β-CdIn2Se4 (#82) by r²SCAN+rVV10 → κL along a at 300 K (BTE, r2SCAN) 3.34 W/(m K), phonon thermal conductivity along b at 300 K from r²SCAN Boltzmann transport calculations 3.34 W/(m K), lattice thermal conductivity along [001] at 300 K obtained by solving the BTE with r2SCAN force constants 4.23 W/(m K), r2SCAN BTE mean free path Λ50 at 50% thermal conductivity accumulation at 300 K 59.0 nm, directionally averaged lattice thermal conductivity κl at 300 K for a monoisotopic composition (Peierls–Boltzmann equation, r2SCAN) 3.69 W/(m K), four-phonon scattering fraction for heat-carrying modes at 300 K from the Boltzmann transport equation with r2SCAN 13.8 %
shandite-type Ni3Tl2S2 by r²SCAN+rVV10 (remark: the magnetic order is undecided) → maximum local magnetic moment 0.14 μB, magnetisation μ0M 0.04 T, absolute spin polarisation at the Fermi level 5 %, energy change from FM to the most stable non-FM ordering 1 meV per magnetic atom